Computed values

| compound | symmetry | method | result |
|---|---|---|---|
| monoclinic In1 O8 P2 Ta1 | C2/m | r2SCAN shifted to the HSE06 gap | refractive index at long wavelengths 1.81; electronic permittivity 3.29; refractive index at 589 nm 1.86; birefringence at long wavelengths 0.041; birefringence at 589 nm 0.049; Abbe number 24 |
| KMgCrF6 | P-31c | r2SCAN+U shifted to the HSE06 gap | refractive index at long wavelengths 1.40; electronic permittivity 1.97; refractive index at 589 nm 1.41; birefringence at long wavelengths 0.014; birefringence at 589 nm 0.015; Abbe number 80 |
| orthorhombic Cl5 In2 Li1 V1 | Cmc2₁ | r2SCAN+U+rVV10 shifted to the HSE06 gap | refractive index at long wavelengths 2.07; electronic permittivity 4.28; refractive index at 589 nm 2.21; birefringence at long wavelengths 0.103; birefringence at 589 nm 0.252; onset of direct absorption at 1 per μm 2.23 eV |
| orthorhombic B3 Na3 O9 Y2 | Amm2 | r2SCAN shifted to the HSE06 gap | refractive index at long wavelengths 1.71; electronic permittivity 2.91; refractive index at 589 nm 1.72; birefringence at long wavelengths 0.019; birefringence at 589 nm 0.020; Abbe number 56 |
| BaSrBe2Cl8 | R-3 | r2SCAN+rVV10 shifted to the HSE06 gap | refractive index at long wavelengths 1.73; electronic permittivity 3.00; refractive index at 589 nm 1.75; birefringence at long wavelengths 0.001; birefringence at 589 nm 0.001; Abbe number 50 |
| Ga2Te2IBr | Cm | r2SCAN+rVV10 shifted to the HSE06 gap | refractive index at long wavelengths 2.39; electronic permittivity 5.73; refractive index at 589 nm 2.62; birefringence at long wavelengths 0.146; birefringence at 589 nm 0.287; onset of direct absorption at 1 per μm 2.13 eV |
| orthorhombic Cs1 F5 Pd1 Zn1 | Imma | r2SCAN shifted to the HSE06 gap | refractive index at long wavelengths 1.62; electronic permittivity 2.63; refractive index at 589 nm 1.64; birefringence at long wavelengths 0.049; birefringence at 589 nm 0.058; Abbe number 35 |
| double perovskite LiNd₂OsO₆ | - | r2SCAN shifted to the HSE06 gap | refractive index at long wavelengths 2.21; electronic permittivity 4.89; refractive index at 589 nm 2.32; birefringence at long wavelengths 0.083; birefringence at 589 nm 0.135; onset of direct absorption at 1 per μm 2.71 eV |
| Rb2GeO2S | P-1 | r2SCAN shifted to the HSE06 gap | refractive index at long wavelengths 1.74; electronic permittivity 3.03; refractive index at 589 nm 1.78; birefringence at long wavelengths 0.144; birefringence at 589 nm 0.161; Abbe number 31 |
| tetragonal Ga1 O4 V1 | I4̄ | r2SCAN shifted to the HSE06 gap | refractive index at long wavelengths 1.70; electronic permittivity 2.90; refractive index at 589 nm 1.74; birefringence at long wavelengths 0.006; birefringence at 589 nm 0.008; Abbe number 25 |
| Tl2Sr(SeO4)2 | R-3m | r2SCAN shifted to the HSE06 gap | refractive index at long wavelengths 1.89; electronic permittivity 3.58; refractive index at 589 nm 1.93; birefringence at long wavelengths 0.023; birefringence at 589 nm 0.027; Abbe number 33 |
| rhombohedral Bi1 Br6 Rb1 Tl2 | R3 | r2SCAN+rVV10 shifted to the HSE06 gap | refractive index at long wavelengths 2.02; electronic permittivity 4.08; refractive index at 589 nm 2.11; birefringence at long wavelengths 0.031; birefringence at 589 nm 0.036; Abbe number 15 |